PtRhLaAs₂ in P4/nmm
functional: DFT (r2SCAN)
log moment slope with log volume: 1.76
hydrostatic bulk modulus: 138 GPa

Ga₂Mn₄CN in P3̄m1
functional: DFT (r2SCAN)
log moment slope with log volume: 0.98
hydrostatic bulk modulus: 123 GPa

G-phase Ni₁₆Cr₆Si₇
functional: DFT (r2SCAN)
log moment slope with log volume: 0.82
hydrostatic bulk modulus: 186 GPa

Mn2InC in P63/mmc
functional: DFT (r2SCAN)
log moment slope with log volume: 0.76
hydrostatic bulk modulus: 135 GPa

Mn₄NiCuSe₈ in F4̄3m
functional: DFT (r2SCAN)
log moment slope with log volume: 0.81
hydrostatic bulk modulus: 69.5 GPa

Ga₂NiZr₆ in P6̄2m
functional: DFT (r2SCAN)
log moment slope with log volume: 6.58
hydrostatic bulk modulus: 113 GPa

Ag₄ScY₅ in P4/mmm
functional: DFT (r2SCAN)
log moment slope with log volume: -0.04
hydrostatic bulk modulus: 64.0 GPa

NiV₂Si in P4/mmm
functional: DFT (r2SCAN)
log moment slope with log volume: 3.98
hydrostatic bulk modulus: 182 GPa